Simulation summary

Task: estimate the MACE-MPA-0 (machine-learned potential) result for Bi₂FeAlO₆ in R3, #146.
Answer: lowest zone-center optical phonon frequency (negative if imaginary) 76.99 cm-1

Task: estimate the MACE-MPA-0 (machine-learned potential) result for Ta2Ti2CN in Pm.
Answer: lowest zone-center optical phonon frequency (negative if imaginary) 73.63 cm-1

Q: What does PET-OMat-S+D3(BJ) (machine-learned potential) give for HgZnSTe in Pmm2, #25?
A: The lowest zone-center optical phonon frequency (negative if imaginary) is 28.06 cm-1.

Task: estimate the SevenNet-l3i5 (machine-learned potential) result for SrPbSn₂O₆ in I4̄2m, #121.
Answer: lowest zone-center optical phonon frequency (negative if imaginary) -94.86 cm-1

Task: estimate the GGA-PBE result for 2H-silicon.
Answer: lowest zone-center optical phonon frequency (negative if imaginary) 107.8 cm-1

Q: What does SevenNet-l3i5 (machine-learned potential) give for SnSi₇C₈ in P3m1, #156?
A: The lowest zone-center optical phonon frequency (negative if imaginary) is 70.42 cm-1.

Q: What does PET-OMat-S (machine-learned potential) give for YInBN₃ in I4mm, #107?
A: The lowest zone-center optical phonon frequency (negative if imaginary) is -344.5 cm-1.

Task: estimate the MACE-MPA-0 (machine-learned potential) result for Zr2SiN4 in Fd-3m.
Answer: lowest zone-center optical phonon frequency (negative if imaginary) -47.27 cm-1

Task: estimate the GGA-PBEsol result for Co₂Ni₃Si₁₀ in I4/mmm, #139.
Answer: lowest zone-center optical phonon frequency (negative if imaginary) 99.67 cm-1

Q: What does PET-OMat-S (machine-learned potential) give for ZrTi₃Si₄ in Pmm2, #25?
A: The lowest zone-center optical phonon frequency (negative if imaginary) is 60.87 cm-1.

Q: What does MACE-MPA-0 (machine-learned potential) give for Al₄HfTaC₅ in R3m, #160?
A: The lowest zone-center optical phonon frequency (negative if imaginary) is 88.13 cm-1.

Q: What does WC give for NiCu2Al in F-43m (at 1.5 GPa)?
A: The lowest zone-center optical phonon frequency (negative if imaginary) is 184.0 cm-1.

Q: What does SevenNet-l3i5 (machine-learned potential) give for GaBAsSb in P3m1?
A: The lowest zone-center optical phonon frequency (negative if imaginary) is 57.15 cm-1.

Q: What does DFT-LDA give for BaSrO₂ in R3̄m, #166 (applied [0001]–[112̄0] shear of +1.5%)?
A: The lowest zone-center optical phonon frequency (negative if imaginary) is 80.27 cm-1.

Q: What does PET-MAD-S 1.6 (machine-learned potential) give for BaSn₂P₂ in I4/mmm, #139?
A: The lowest zone-center optical phonon frequency (negative if imaginary) is 24.13 cm-1.

Task: estimate the r²SCAN result for cubic ReO3 in Pm-3m.
Answer: lowest zone-center optical phonon frequency (negative if imaginary) 340.6 cm-1

Task: estimate the DFT-LDA result for CdZnSSe in P3m1, #156 (under uniaxial strain of -2.4% in the [0001] direction, other dimensions fixed).
Answer: lowest zone-center optical phonon frequency (negative if imaginary) 39.20 cm-1

Task: estimate the CHGNet 0.3.0 (machine-learned potential) result for PtFe in P4/mmm, #123 (keeping the NiFe lattice).
Answer: lowest zone-center optical phonon frequency (negative if imaginary) 204.1 cm-1

Task: estimate the DFT-LDA result for Al₃As₂Sb in Imm2, #44 (+2.4% [100] uniaxial strain).
Answer: lowest zone-center optical phonon frequency (negative if imaginary) 77.55 cm-1

Task: estimate the GGA-PBEsol result for aluminum niobate (AlNbO₄) in Pnc2, #30 ((100) in-plane biaxial strain of -0.75%).
Answer: lowest zone-center optical phonon frequency (negative if imaginary) 145.2 cm-1

Task: estimate the PBE+D3(BJ) result for CuIn₂SbS₂ in I4̄m2, #119.
Answer: lowest zone-center optical phonon frequency (negative if imaginary) -40.20 cm-1

Task: estimate the GGA-PBEsol result for NiCoAl₂ in P4/mmm, #123 (keeping the RuCoAl₂ lattice).
Answer: lowest zone-center optical phonon frequency (negative if imaginary) 167.8 cm-1

Task: estimate the GGA-PBEsol result for MgZnO₂ in C2/m, #12 (+2% [010] uniaxial strain).
Answer: lowest zone-center optical phonon frequency (negative if imaginary) 119.8 cm-1, average high-frequency dielectric constant 4.295 and polarization-averaged long-wavelength refractive index 2.072

Task: estimate the PET-MAD-S 1.6 (machine-learned potential) result for Mg2CdZnSe4 in Pm (+2% uniaxial strain along [100]).
Answer: lowest zone-center optical phonon frequency (negative if imaginary) 46.94 cm-1